First-principles data

crystal & space group & case & method & remark & formation energy E$_{f}$ [eV] \\
\hline
Ga$_{5}$Al$_{2}$P$_{7}$ & R3m & neutral Li$_{\mathrm{i}}$ center, 42-atom supercell, elemental reference states & DFT-HSE06 & doubtful: it includes the strain energy of another functional's geometry & 0.9 \\
ordered Sc$_{0.2}$In$_{0.4}$Al$_{0.4}$N & Cm & neutral V$_{\mathrm{Al}}$ center (site 2 of 2), 30-atom supercell, elemental reference states & MS2 & doubtful: it includes the strain energy of another functional's geometry & 7.1 \\
Au4In3SnSb4 & Cm & neutral In vacancy (next to 4 Au, 3 Sb and 3 Sn), 36-atom cell, from the pure elements & PET-MAD-S 1.6 (machine-learned potential) & - & 0.4 \\
HCrO$_{2}$ & Cc & neutral H$_{\mathrm{i}}$ center, 32-atom supercell, elemental reference states & MS-PBEl & doubtful: it includes the strain energy of another functional's geometry & 2.6 \\
Sr$_{3}$ScIn$_{12}$ & P4/mmm & neutral V$_{\mathrm{Sr}}$ center (site 1 of 2), 32-atom supercell, elemental reference states & WC & doubtful: it includes the strain energy of another functional's geometry & 2.3 \\
MgZn$_{2}$S$_{3}$ & I$\bar{4}$m2 & neutral V$_{\mathrm{S}}$ center (next to 4 Zn), 30-atom supercell, elemental reference states & DFT-r2SCAN & - & 4.2 \\
Sr$_{2}$Au$_{4}$ZnGe$_{3}$ & P$\bar{4}$m2 & neutral Ge$_{\mathrm{i}}$ center, 30-atom supercell, elemental reference states & DFT (LDA) & doubtful: it includes the strain energy of another functional's geometry & 1.5 \\
Y$_{6}$Ge$_{2}$SbSe$_{3}$ & P$\bar{1}$ & neutral Sb$_{\mathrm{Se}}$ center (site 1 of 2), 36-atom supercell, elemental reference states & PET-MAD-S 1.6 (machine-learned potential) & - & 1.7 \\
InBPAs & Pmm2 & neutral V$_{\mathrm{In}}$ center, 32-atom supercell, elemental reference states & DFT-r2SCAN & - & 0.3 \\
Mg2Pd5Au5 & C2/m & neutral Mg-on-Pd antisite (next to 6 Au, 2 Mg and 4 Pd), 36-atom cell, from the pure elements & r²SCAN+rVV10 & doubtful & -1.0 \\
In$_{5}$GaP$_{4}$Sb$_{2}$ & C222 & neutral V$_{\mathrm{In}}$ center (site 1 of 3), 24-atom supercell, elemental reference states & DFT-HSE06 & doubtful: it includes the strain energy of another functional's geometry & 3.3 \\
LaYPd$_{2}$ & P4/mmm & neutral Pd$_{\mathrm{Y}}$ center, 32-atom supercell, elemental reference states & r²SCAN+rVV10 & doubtful & 0.9 \\
Hf$_{2}$SnSe$_{6}$ & C2/m & neutral Se$_{\mathrm{i}}$ center, 27-atom supercell, elemental reference states & r²SCAN+D3(BJ) & - & 1.8 \\
LiScNiSi & F$\bar{4}$3m & neutral Li$_{\mathrm{Si}}$ center, 32-atom supercell, elemental reference states & PET-OMat-S (machine-learned potential) & - & 2.8 \\
Pt$_{3}$Cu$_{2}$Al$_{10}$ & C2/m & neutral Al$_{\mathrm{i}}$ center, 45-atom supercell, elemental reference states & r²SCAN+SOC & doubtful: it includes the strain energy of another functional's geometry & 0.0 \\
Pd$_{2}$Au & I4/mmm & neutral Au$_{\mathrm{Pd}}$ center, 27-atom supercell, Pd-rich conditions & PET-OMAD-S (machine-learned potential) & - & 0.0 \\
V$_{4}$ZnC$_{2}$S & P$\bar{6}$m2 & neutral v$_{\mathrm{Zn}}$ center, 32-atom supercell, elemental reference states & DFT-r2SCAN & - & 2.2 \\
BaN3Cl & P21/m & neutral N vacancy (2-fold site), 30-atom cell, from the pure elements & DFT-PBEsol & - & 1.0 \\
Rh$_{2}$Pd & P$\bar{3}$m1 & neutral B$_{\mathrm{i}}$ center, 27-atom supercell, Pd-rich conditions & DFT-r2SCAN & - & -0.5 \\
Sc2FeAl4Si2 & I4/mmm & neutral Sc vacancy, 36-atom cell, from the pure elements & DFT-PBEsol & doubtful: it relaxed to a cell whose proportions differ from the given one's by over 8% & 3.5 \\
NbFe$_{2}$In & Fm$\bar{3}$m & neutral In$_{\mathrm{Nb}}$ center, 32-atom supercell, elemental reference states & DFT-HSE06 & doubtful: it includes the strain energy of another functional's geometry & 3.2 \\
LaNiCu$_{2}$ & R3m & neutral V$_{\mathrm{Cu}}$ center (6-fold site), 32-atom supercell, elemental reference states & MACE-MPA-0 (machine-learned potential) & - & 1.3 \\
Zr$_{2}$TiAu & P4/mmm & neutral V$_{\mathrm{Zr}}$ center, 32-atom supercell, elemental reference states & DFT-PBEsol & - & 2.4 \\
NaBeP & P6$_{3}$/mmc & neutral V$_{\mathrm{P}}$ center, 54-atom supercell, elemental reference states & DFT-r2SCAN & - & 5.1 \\